Computed values

| Crystal | Symmetry | System | Method | Result | measured |
|---|---|---|---|---|---|
| MnZnTiO$_4$ | Imma | under uniaxial strain of +0.75% in the [001] direction | SevenNet-0 (machine-learned potential) | volume 12 Å³/atom | - |
| vacancy-ordered double perovskite Cs2TeCl6 | Fm-3m | -1% biaxial strain in the (001) plane | r2SCAN meta-GGA | density 3.444 g/cm³; mean distance to the nearest neighbour 2.811 Å; shortest distance from Cs to its first shell of neighbours 3.703 Å; longest distance from Cs to its first shell of neighbours 3.737 Å; strain normal to the (001) plane 0.870 % | unstrained Cs2TeCl6 (cubic, Fm-3m): density 3.51 g/cm³ |
| Nb3CrC2 | Cm | - | DFT (PBEsol) | mean distance from the Cr site to its 3 nearest neighbours 2.006 Å | - |
| Na$_2$BiSbO$_6$ | R3 | (0001) in-plane biaxial strain of +1% | PBE+D3(BJ) | computed band gap 1.6 eV | - |